Computed values

Ti5Rh (P4/mmm) was studied in r2SCAN, where its near-Fermi-level density of states (DOS, window half-width ≈ 0.2 eV) equals 1.146 states/eV per atom, its direction-averaged Drude plasma frequency equals 4.222 eV, its bare in-plane plasma frequency ωp,ab equals 4.869 eV, its bare c-axis plasma frequency ωp,c equals 2.464 eV, its orientation-averaged ρλ product equals 8.863 10⁻¹⁶ Ω m² and its resistivity–mean free path product in the basal plane equals 6.696 10⁻¹⁶ Ω m². SnAgLi2 (#225) (lattice fixed to that of Rh2AgSn) was studied in r2SCAN, where its near-Fermi-level density of states (DOS, window half-width ≈ 0.2 eV) equals 0.257 states/eV per atom, its mean Fermi velocity ⟨vF⟩ equals 11.51 10⁵ m/s, its direction-averaged Drude plasma frequency equals 7.451 eV and its orientation-averaged ρλ product equals 10.10 10⁻¹⁶ Ω m².